DFT results

Mg2Cd2Se3Te [C2], Sb substituting for Se (site 2 of 2), 1 in 12 by r2SCAN meta-GGA → lattice parameter a 13.96 Å, b-axis lattice constant 6.136 Å, unit cell dimension c 6.139 Å, average distance from the impurity site to the 4 nearest atoms 2.790 Å, change in average atomic volume 1.438 %
VCo7 [P-6m2] by r2SCAN meta-GGA (remark: doubtful) → lattice parameter a 4.994 Å, unit cell dimension c 4.017 Å
V5RuGe2 [P-4m2, No. 115] by r2SCAN meta-GGA → lattice parameter a 4.706 Å, unit cell dimension c 4.758 Å
Pb3CdS2Se2 [R3m], P substituting for S (next to 3 Cd and 3 Pb), 1 in 8 by r2SCAN meta-GGA → lattice parameter a 4.194 Å, unit cell dimension c 41.30 Å, average distance from the impurity site to the 6 nearest atoms 2.840 Å, change in average atomic volume -0.411 %
TiPd2 [I4/mmm], Sn substituting for Pd, 1 in 18 by r2SCAN meta-GGA → lattice parameter a 3.277 Å, unit cell dimension c 8.628 Å, average distance from the impurity site to the 14 nearest atoms 2.929 Å, change in average atomic volume 1.425 %
MnFePt3Ni3 [Pmmm, No. 47] by DFT (PBEsol) → lattice parameter a 3.657 Å, b-axis lattice constant 3.718 Å, unit cell dimension c 7.457 Å, crystal density 14.28 g/cc, ⟨d_NN⟩ 2.557 Å, average nearest-neighbor distance around Pt (CN = 12) 2.634 Å
GeSi2 [Pmna], Co substituting for Si (next to 4 Si), 1 in 16 by r2SCAN meta-GGA → lattice parameter a 3.899 Å, b-axis lattice constant 11.59 Å, unit cell dimension c 5.459 Å, average distance from the impurity site to the 4 nearest atoms 2.221 Å, change in average atomic volume -1.738 %
TaNi2P2 [P-3m1, No. 164] by r2SCAN meta-GGA → lattice parameter a 3.665 Å, unit cell dimension c 5.755 Å, crystal density 8.934 g/cc, ⟨d_NN⟩ 2.256 Å, min. internuclear distance 2.171 Å
CaAl2Te4 [Cccm, No. 66], Bi_Te (site 2 of 2), 1 in 16 by r2SCAN meta-GGA → lattice parameter a 6.795 Å, b-axis lattice constant 11.57 Å, unit cell dimension c 11.50 Å, average distance from the impurity site to the 2 nearest atoms 2.733 Å, change in average atomic volume 0.284 %
Sc3SbSe2 [C2/c, No. 15] by r2SCAN meta-GGA → lattice parameter a 6.873 Å, b-axis lattice constant 11.89 Å, unit cell dimension c 6.868 Å, crystal density 5.201 g/cc, ⟨d_NN⟩ 2.761 Å, lattice angle β of the conventional cell 109.4 deg
Cd2HgSeTe2 [Cmc21] by HSE06 hybrid DFT → lattice parameter a 13.63 Å, b-axis lattice constant 7.860 Å, unit cell dimension c 7.439 Å, crystal density 6.330 g/cc, ⟨d_NN⟩ 2.723 Å, min. internuclear distance 2.661 Å
Sr2CoO2Br2 [I4/mmm, No. 139], N_O, 1 in 10 by r2SCAN+D3(BJ) → lattice parameter a 4.041 Å, unit cell dimension c 16.56 Å, average distance from the impurity site to the 2 nearest atoms 1.844 Å, change in average atomic volume 0.035 %